| Compound | Symmetry | Theory | Volume [Å³/atom] |
|---|---|---|---|
| Sc5S6 | C2/m | PET-OMat-S (machine-learned potential) | 19.1 |
| Ba2STe | Pmmn | PBEsol | 36.7 |